First-principles data

| Compound | System | Functional | Remark | Result |
|---|---|---|---|---|
| hydroxylated wurtzite ZnO(0001), with 5.6 bridging OH per nm² | ordered monolayer of the aminosilane C16H37NSi (O-H* + R-SiMe2(NMe2) → O-SiMe2R* + HNMe2, R = dodecyl), 2.77 molecules per square nanometre, with 1 in the computational cell | BEEF-vdW on rev-vdW-DF2 geometries | not checked against measurements; the polar slab has an unscreened field | reaction energy per molecule relative to the uncoated surface and gas-phase molecules (negative = favorable) -1.50 eV |
| bare AlN(10-10) | ordered monolayer of the phosphonic acid C2H7O3P (R-PO(OH)2 → RPO3H* + H*, R = ethyl, H* on a surface anion), 2.59 molecules per nm², 2 per cell | optB88-vdW on rev-vdW-DF2 geometries | not checked against measurements; protons moved, so the layer isn't quite the equation's product | reaction energy per molecule relative to the uncoated surface and gas-phase molecules (negative = favorable) -6.81 eV |
| bare rutile TiO2(110) | ordered monolayer of the thiol C12H10S (R-SH → RS* + H*, R = biphenyl-4-yl, H* on a surface anion), 2.61 molecules per nm², 1 per cell | optB88-vdW on rev-vdW-DF2 geometries | not checked against measurements; sensitive to the slab's thickness | reaction energy per molecule relative to the uncoated surface and gas-phase molecules (negative = favorable) -1.76 eV |
| bare Au(111) | ordered monolayer of the sulfonic acid C12H26O3S (R-SO3H → RSO3* + ½ H2, R = dodecyl), 4.58 molecules per nm², 1 per cell | r2SCAN+rVV10 on rev-vdW-DF2 geometries | not checked against measurements; without the herringbone reconstruction | reaction energy per molecule relative to the uncoated surface and gas-phase molecules (negative = favorable) -1.28 eV; substrate work function before coating 5.25 eV |
| bare Rh(111) | ordered monolayer of the phosphonic acid C2H7O3P (R-PO(OH)2 → RPO3H* + ½ H2, R = ethyl), 4.02 molecules per nm², 1 per cell | rev-vdW-DF2 | not checked against measurements | reaction energy per molecule relative to the uncoated surface and gas-phase molecules (negative = favorable) -1.62 eV; reaction energy per unit area relative to the uncoated surface and gas-phase molecules (negative = favorable) -6.5 eV/nm²; substrate work function before coating 5.45 eV |